{"compound": "SnGeCSi9", "space_group": "Cm", "method": "r2SCAN", "remark": "doubtful: the cell and its end members may not have kept one structure", "energy of mixing from SnGe2Si9 and SnC2Si9 in the Cm structure [meV/atom]": -13.15}